Computed values

Compound	Symmetry	Case	Functional	Remark	Result
Ni3Si	Pm-3m	H trapped at a vacancy of Ni, H next to 5 Ni	r2SCAN	-	shortest H-Ni interatomic distance 1.74 Å; off-centre distance of hydrogen from the closest ideal nickel site (vacated) 1.52 Å
nickel monosilicide	Pnma	H_i diffusion, at the highest-energy saddle point for 3D diffusion, H coordinated by 1 Ni and 3 Si	r2SCAN	-	shortest H-Ni interatomic distance 1.51 Å; shortest H-Si interatomic distance 1.77 Å; distance between the H atom and the closest Ni site of the perfect lattice 1.49 Å; H hop length 1.97 Å
dinickel silicide	Pnma	H_i diffusion, top of the minimum-energy path for diffusion along [010], 2 Ni and 1 Si in the coordination shell of H	r2SCAN	-	shortest H-Ni interatomic distance 1.56 Å; shortest H-Si interatomic distance 1.80 Å; distance between the H atom and the closest Ni site of the perfect lattice 1.35 Å; H hop length 1.49 Å
trinickel aluminide	Pm-3m	interstitial H atom, H at its preferred site, with 6 Ni in its coordination shell	r2SCAN	run without spin, though r2SCAN would give the crystal moments	shortest H-Ni interatomic distance 1.79 Å; distance between the H atom and the closest Ni site of the perfect lattice 1.76 Å
nickel monoaluminide	Pm-3m	H bound to the Ni vacancy, H at a site neighboring 1 Ni	r2SCAN	-	shortest H-Ni interatomic distance 1.55 Å; off-centre distance of hydrogen from the closest ideal nickel site (vacated) 1.30 Å